First-principles data

optB86b-vdW on r2SCAN geometries gives a Co-on-Ti substitution in orthorhombic TiSi (space group No. 62) (chemical potentials bounded by the elemental phases or spontaneous vacancy formation, competing compounds not considered) (remark: not checked against measurements) a dissolution energy of Co from bulk Co (Ti-rich) of 2.30 eV and a dissolution energy of Co from bulk Co (Si-rich) of 0.76 eV.

optB86b-vdW on r2SCAN geometries predicts that interstitial Co in Ta5N6 (space group P63/mcm) (remark: not checked against measurements) has an E_sol(Co) vs. bulk Co of 2.63 eV.

rev-vdW-DF2 on r2SCAN+rVV10 geometries predicts that one triplet O2 molecule in borosilicate glass with four B to 15 Si (modelled as Si30B8O72) (at one cell's lowest site, centred 3.13 Å from the nearest atom of the undisturbed glass, closest contact O to B 3.00 Å) (remark: not checked against measurements; the glass is a bond-switching model; the search can miss sites where the gas takes an electron or reacts) has an insertion energy (from the gas phase, negative when bound) of -0.25 eV.

RPBE on r2SCAN geometries predicts that Hf on Os's site in OsAl (space group Pm-3m) (rich limits set by the pure elements or spontaneous vacancies, ignoring other compounds) (remark: not checked against measurements) has a dissolution energy of Hf from bulk Hf (Os-rich) of 0.09 eV and a dissolution energy of Hf from bulk Hf (Al-rich) of -0.64 eV.

optB86b-vdW on r2SCAN geometries predicts that an Au-on-Ta substitution in hexagonal TaN (space group No. 187) (chemical potentials bounded by the elemental phases or spontaneous vacancy formation, competing compounds not considered) (remark: not checked against measurements) has a dissolution energy of Au from bulk Au (Ta-rich) of 5.59 eV and a dissolution energy of Au from bulk Au (N-rich) of 2.92 eV.

r2SCAN gives Pd in an interstitial position in tetragonal Ti2CN (space group No. 141) (ordered alloy) (remark: not checked against measurements; it pushes an atom of N off its site) an E_sol(Pd) vs. bulk Pd of 8.24 eV.

r2SCAN+rVV10 on r2SCAN geometries predicts that an extra Ca atom in amorphous Al3O3N (charge +2, Fermi level at mid-gap, mean over cells' lowest sites) (remark: not checked against measurements; a learned potential made the glass; the glass settled further in some cells) has a solution energy with bulk calcium as the reference state of -2.01 eV and a solution energy relative to a free Ca atom of -4.25 eV.

RPBE on r2SCAN geometries predicts that a Fe-on-Al substitution in cubic AuAl2 (space group No. 225) (chemical potentials bounded by the elemental phases or spontaneous vacancy formation, competing compounds not considered) (remark: not checked against measurements) has a dissolution energy of Fe from bulk Fe (Au-rich) of 0.85 eV and a dissolution energy of Fe from bulk Fe (Al-rich) of 1.48 eV.

PBEsol on r2SCAN geometries gives a substitutional Co atom in cubic Al (space group No. 225) (remark: not checked against measurements) an E_sol(Co) vs. bulk Co of -0.62 eV.

HSE06 on r2SCAN geometries predicts that an interstitial Rh atom in organosilicate glass (SiCOH) with 25% CH2 bridges (net charge 0, mean of per-cell minimum-energy sites) (remark: not checked against measurements; the glass is a bond-switching model) has a solution energy relative to a free Rh atom of -1.49 eV.

PBE0-D3(BJ) on r2SCAN+rVV10 geometries predicts that one HF molecule in non-crystalline SiOₓ of composition x = 1.75 (Si40O70 cell) (lowest-energy interstitial site of one cell, centre 2.74 Å from the nearest pristine host atom, shortest contact with the host H···O 1.77 Å) (remark: not checked against measurements; the glass is a bond-switching model) has an insertion energy (from the gas phase, negative when bound) of -0.37 eV.

RPBE on rescaled r2SCAN geometries predicts that phosphorus trapped by the nickel vacancy in orthorhombic Ni2Si (space group No. 62) (Ni vacancy plus P, lowest of the inequivalent sites, 8 Ni in the first shell, one Si atom hopped from its own site onto an Ni site, vacancy formation energy included, P reference PH3 minus released H2, removed Ni relative to pure Ni) (remark: not checked against measurements) has a heat of solution without zero-point correction of 2.21 eV and a ZPE-corrected solution energy (ZPE from r2SCAN) of 2.04 eV.